| Compound | Space group | Case | Method | Result |
|---|---|---|---|---|
| PbSe | - | 2D sheet, ε_biax = +4.8% in plane | GFN1-xTB (tight binding) | energy relative to the unstrained structure 59.61 meV atom⁻¹; average in-plane stress (tensile positive) 4.479 N/m |
| monoclinic HfMgO3 | C2/m, #12 | - | GGA-PBE | ρ 6.370 g/cm³; average nearest-neighbor distance 1.966 Å; a-axis length 13.01 Å; cell length b 3.367 Å; lattice constant c 6.136 Å; interaxial angle β in the conventional cell 103.3 degrees |